Computed values

At the DFT-r2SCAN level, orthorhombic B4 Mg1 O7 in Cmcm (T = 300 K) shows a frequency at which the normalised accumulated lattice thermal conductivity for 100 nm crystallites reaches 50% of 179 cm⁻¹ and a frequency at which the normalised accumulated lattice thermal conductivity for 100 nm crystallites reaches 90% of 409 cm⁻¹.
According to DFT-r2SCAN, orthorhombic Cs2 Ni3 S4 in Fmmm (T = 300 K) has a frequency at which the normalised accumulated lattice thermal conductivity for 100 nm crystallites reaches 50% of 101 cm⁻¹ and a frequency at which the normalised accumulated lattice thermal conductivity for 100 nm crystallites reaches 90% of 182 cm⁻¹.
At the r²SCAN+rVV10 level, monoclinic Ge1 Mn1 Se4 in P2/m (T = 300 K) shows a frequency at which the normalised accumulated lattice thermal conductivity for 100 nm crystallites reaches 50% of 70 cm⁻¹ and a frequency at which the normalised accumulated lattice thermal conductivity for 100 nm crystallites reaches 90% of 126 cm⁻¹.
At the r²SCAN+U level, orthorhombic Co1 Ge1 Na2 O4 in Pmn2_1 (T = 600 K) shows a frequency at which the normalised accumulated lattice thermal conductivity for 100 nm crystallites reaches 50% of 71 cm⁻¹ and a frequency at which the normalised accumulated lattice thermal conductivity for 100 nm crystallites reaches 90% of 182 cm⁻¹.
At the r²SCAN+rVV10 level, monoclinic Si1 Te2 in P2_1/c (T = 600 K) shows a frequency at which the normalised accumulated lattice thermal conductivity for 100 nm crystallites reaches 50% of 30 cm⁻¹ and a frequency at which the normalised accumulated lattice thermal conductivity for 100 nm crystallites reaches 90% of 115 cm⁻¹.
At the r²SCAN+U level, orthorhombic Fe2 O5 Zr1 in Cmcm (T = 300 K) shows a frequency at which the normalised accumulated lattice thermal conductivity for 100 nm crystallites reaches 50% of 93 cm⁻¹ and a frequency at which the normalised accumulated lattice thermal conductivity for 100 nm crystallites reaches 90% of 309 cm⁻¹.
At the r²SCAN+rVV10 level, trigonal As2 Ca2 Sr1 in P-3m1 (T = 300 K) shows a frequency at which the normalised accumulated lattice thermal conductivity for 100 nm crystallites reaches 50% of 68 cm⁻¹ and a frequency at which the normalised accumulated lattice thermal conductivity for 100 nm crystallites reaches 90% of 125 cm⁻¹.
At the r²SCAN+rVV10 level, altaite (PbTe) (T = 300 K) shows a frequency at which the normalised accumulated lattice thermal conductivity for 100 nm crystallites reaches 50% of 44 cm⁻¹ and a frequency at which the normalised accumulated lattice thermal conductivity for 100 nm crystallites reaches 90% of 87 cm⁻¹.
At the r²SCAN+U level, monoclinic F4 Mn1 V1 in P2_1/c (T = 300 K) shows a frequency at which the normalised accumulated lattice thermal conductivity for 100 nm crystallites reaches 50% of 87 cm⁻¹ and a frequency at which the normalised accumulated lattice thermal conductivity for 100 nm crystallites reaches 90% of 206 cm⁻¹.
At the DFT-r2SCAN level, scheelite HoVO4 (T = 300 K) shows a frequency at which the normalised accumulated lattice thermal conductivity for 100 nm crystallites reaches 50% of 83 cm⁻¹ and a frequency at which the normalised accumulated lattice thermal conductivity for 100 nm crystallites reaches 90% of 296 cm⁻¹.
According to DFT-r2SCAN, rhombohedral B2 O6 Sr3 in R-3c (T = 300 K) has a frequency at which the normalised accumulated lattice thermal conductivity for 100 nm crystallites reaches 50% of 111 cm⁻¹ and a frequency at which the normalised accumulated lattice thermal conductivity for 100 nm crystallites reaches 90% of 308 cm⁻¹.
At the DFT-r2SCAN level, tetragonal Ag3 Al1 Ga2 Se6 in I-4 (T = 300 K) shows a frequency at which the normalised accumulated lattice thermal conductivity for 100 nm crystallites reaches 50% of 34 cm⁻¹ and a frequency at which the normalised accumulated lattice thermal conductivity for 100 nm crystallites reaches 90% of 105 cm⁻¹.
At the r²SCAN+U+rVV10 level, orthorhombic Br1 O1 V1 in Pmmn (T = 600 K) shows a frequency at which the normalised accumulated lattice thermal conductivity for 100 nm crystallites reaches 50% of 117 cm⁻¹ and a frequency at which the normalised accumulated lattice thermal conductivity for 100 nm crystallites reaches 90% of 458 cm⁻¹.
According to DFT-r2SCAN, tetragonal Be1 S2 Zn1 in I-42d (T = 300 K) has a frequency at which the normalised accumulated lattice thermal conductivity for 100 nm crystallites reaches 50% of 80 cm⁻¹ and a frequency at which the normalised accumulated lattice thermal conductivity for 100 nm crystallites reaches 90% of 227 cm⁻¹.
According to r²SCAN+U, NiCO3 in R-3c (at 300 K) has a frequency at which the normalised accumulated lattice thermal conductivity for 100 nm crystallites reaches 50% of 139 cm⁻¹ and a frequency at which the normalised accumulated lattice thermal conductivity for 100 nm crystallites reaches 90% of 265 cm⁻¹.
According to r²SCAN+rVV10, tetragonal Au2 Ba1 S2 in I4_1/amd (T = 300 K) has a frequency at which the normalised accumulated lattice thermal conductivity for 100 nm crystallites reaches 50% of 39 cm⁻¹ and a frequency at which the normalised accumulated lattice thermal conductivity for 100 nm crystallites reaches 90% of 75 cm⁻¹.